First-principles data

r2SCAN with semicore states gives an O atom (bonded to 2 In and 2 Zn at 2.06 to 2.41 Å) in amorphous In-Zn-O with In:Zn = 1:1 (defect-free, quenched sample 1) (remark: such values missed their lab check; a learned potential made the glass) an oxygen-17 quadrupolar coupling C_Q of -1.40 MHz.

r2SCAN+rVV10 on r2SCAN geometries predicts that an Rh atom dissolved interstitially in amorphous HfO2 (charge 0, mean over cells' lowest sites) (remark: not checked against measurements; a learned potential made the glass; the glass settled further in some cells) has a formation energy with μ_Rh = E(bulk Rh) of 2.16 eV and an E_sol (ref. free Rh atom) of -3.63 eV.